compound  symmetry  system  method  remark  result
TmTa5B12  Pmmm  -  r2SCAN  -  energy relative to competing phases 54 meV/atom
LuScPt2Sb2  P-4m2  -  r2SCAN  -  average volume per atom 22.1 Å³/atom
LiCaPO4  P31c  -  PBEsol  -  highest longitudinal piezoelectric stress constant 0.87 C m⁻²; largest d33 over all crystal orientations 13.4 pC/N; largest g33 over all crystal orientations 122.0 mV m/N; largest shear piezoelectric strain constant 24.3 pC/N; dh 9.0 pC/N; maximum electromechanical coupling coefficient k_t² 7.0 %
PtSnS  P2₁3  carriers: both  a model fitted to full electron-phonon transport (PBEsol, on bands fitted to HSE06's, with spin-orbit coupling)  -  highest direction-averaged hole power factor (PF), modeled by a fit to full matrix elements 53 μW/(cm K²)
copper aluminium disulphide (CuAlS₂)  Pna2₁  -  HSE06  -  net magnetization 0.00 μB per atom
Mg₇NiO₈  R3̄m  -  r²SCAN+U  -  compression modulus 172 GPa
MgZnO2  P-4m2  temperature: 300  Boltzmann equation in r²SCAN  -  direction-averaged lattice contribution to the thermal conductivity at 300 K from Boltzmann transport theory at the r2SCAN level 42.64 W/m·K; lowest directional κL at 300 K (r2SCAN) 33.7 W/m·K; ratio of κL in the most conductive direction to that in the least conductive at 300 K (Boltzmann transport, r²SCAN) 1.40; average relative linewidth ⟨Γ/ω⟩ at 300 K from the r2SCAN phonon Boltzmann equation 0.84 %; r2SCAN BTE coherent share of κ_lat at 300 K 0.31 %
K2Hg2Sb2Te5Se  Pmn21  -  G0W0 with spin-orbit coupling  -  calculated electronic band gap 1.61 eV
strontium dioxide (SrO₂)  Immm  -  HSE06  -  calculated electronic band gap 4.21 eV
HgGa2SiSb4  I-42m  -  r²SCAN+rVV10  -  calculated electronic band gap 0.14 eV
LuYO₃  P6₃cm  -  r2SCAN  -  ρ 7.18 g cm⁻³; energy relative to competing phases 64 meV/atom; cohesive energy 7.20 eV atom⁻¹
calcite-type iron(III) borate  R3̄c  temperature: 300, grain: 20  r²SCAN+U  without scattering by spins  lattice thermal conductivity along the most conductive direction at 300 K (BTE, r2SCAN+U) 17.58 W/m·K; average κL at 300 K without isotope scattering (r2SCAN+U, phonon BTE) 17.30 W/m·K; BTE-calculated LTC along the a axis at 300 K using r2SCAN+U 17.58 W/m·K; lattice thermal conductivity along the b axis at 300 K (BTE, r2SCAN+U) 17.58 W/m·K; r²SCAN+U Boltzmann transport lattice thermal conductivity κ_lat along [001] at 300 K 16.00 W/m·K